Simulation summary

1. Sc3Rh5B2 (space group P4/mbm): r2SCAN enthalpy of formation -0.94 eV per atom